Computed values

A Si atom (bonded to 1 H at 1.69 Å and 4 Si at 2.34 to 2.49 Å; bonded to the added H; 7.8 Å into the Si from the other interface) at interstitial H (charge -1; 8.9 Å into the Si from the interface) in a stack of SiO2 on Si(001) (model 3) was studied in PBEsol ΔSCF on HSE06 geometries (remark: atoms' shifts narrowly missed their lab check; one small model of the interface; the frozen core made Si's shifts 12% too large in test molecules), where its core-level Si 2p binding-energy shift (relative to the mean line inside the Si without the defect) equals -0.42 eV, its initial-state part of the Si 2p shift (relative to the mean line inside the Si without the defect) equals -0.44 eV and its final-state (screening) part of the Si 2p shift (relative to the mean line inside the Si without the defect) equals 0.02 eV. Within HSE06 ΔSCF, a Si atom (bonded to 1 H at 1.78 Å and 4 C at 1.90 to 1.95 Å; bonded to the added H; 6.8 Å into the 4H-SiC from the interface) at interstitial H (charge -1; 6.8 Å into the 4H-SiC from the interface) in a stack of nitrided SiO<sub>2</sub> layer on (11-20)-oriented 4H-SiC (remark: atoms' shifts narrowly missed their lab check; one small model of the interface; the frozen core made Si's shifts 12% too large in test molecules) is found to have a core-level Si 2p binding-energy shift (relative to the same atom without the defect) of -0.57 eV.